Crystal, Case, Theory, Remark, Result
In segregant at the Ta-terminated Mo(110)/WC-type TaN(0001) coincidence interface, "one solute atom per 1.05 nm², matched at 15:14 surface cells, rotated by 0.4°, TaN strained by 1.4% and -0.7%", PBEsol, "not checked against measurements; an idealized interface, with no sites tried inside the TaN", segregation energy from a substitutional site in bulk Mo (negative if bound) (most stable site) -0.36 eV
Ge at a Σ = 19 (116)[1-10] symmetric tilt GB in body-centred cubic Mo, "substituting for Mo 1.6 Å from the boundary plane, one solute atom per 0.61 nm²", r2SCAN, this method missed its lab check, segregation energy from a substitutional site in bulk Mo (negative if bound) -0.47 eV
Mg segregant at the N-terminated Mo(110)/TiN(111) coincidence interface, "one solute atom per 0.98 nm², matched at 14:13 surface cells, rotated by 0.8°, TiN strained by 0.2% and -2.7%", RPBE, "not checked against measurements; an idealized interface, with no sites tried inside the TiN", segregation energy from a substitutional site in bulk Mo (negative if bound) (most stable site) -0.97 eV
Ag at the Mo(110)/Ti(0001) coincidence interface, "one solute atom per 1.05 nm², matched at 15:14 surface cells, rotated by 0.4°, Ti strained by 1.4% and -0.6%", RPBE, "not checked against measurements; an idealized interface, with no sites tried inside the Ti; the partner has distorted; a lower, rearranged form isn't counted", segregation energy from a substitutional site in bulk Mo (negative if bound) (most stable site) -0.68 eV